Computed values

With r2SCAN+rVV10, we obtain for the neutral V_Se defect in hexagonal BaLa3Se4 [P6_3/mmc] (Se-rich) a defect formation energy of 5.2 eV.

With r2SCAN, we obtain for the neutral V_Ag defect in tetragonal AgGaTe2 [I-42d] (Ag-rich) a defect formation energy of 0.5 eV.

Calculations on the neutral V_N defect in hexagonal LiTa2N3 [P6_3/mcm] (N-rich) with r2SCAN yield a defect formation energy of 3.0 eV.

With r2SCAN, we obtain for the neutral V_Zr defect in tetragonal Zr2TiO6 [P4_2/mnm] (Zr-rich) a defect formation energy of 15.1 eV.

Calculations on a neutral Zn vacancy in UPt2Zn4 [P42/mnm] (Zn-rich) with r2SCAN yield a defect formation energy of 1.2 eV.

With r2SCAN, we obtain for the neutral V_Fe defect in L10 FePd (Fe-rich) a defect formation energy of 1.3 eV.

Calculations on the neutral V_In defect in orthorhombic SrIrIn2 [Cmcm] (In-rich) with r2SCAN yield a defect formation energy of 2.1 eV.

With r2SCAN, we obtain for a neutral Ni vacancy in Ni2HfSb [P63/mmc] (Ni-rich) a defect formation energy of 0.7 eV.

Calculations on the neutral V_N defect in monoclinic Li3Ba2TaN4 [C2/c] (N-rich) with r2SCAN yield a defect formation energy of 4.0 eV.

With r2SCAN+rVV10, we obtain for the neutral V_Te defect in rhombohedral CdAlSbTe [R3m] (Te-rich) a defect formation energy of 2.5 eV.

With r2SCAN, we obtain for the neutral V_O defect in orthorhombic Rb2RuO4 [Pnma] (O-rich) a defect formation energy of 2.0 eV.

Calculations on the neutral V_Zn defect in monoclinic RbZnBr3 [P2_1] (Zn-rich) with r2SCAN yield a defect formation energy of 3.8 eV.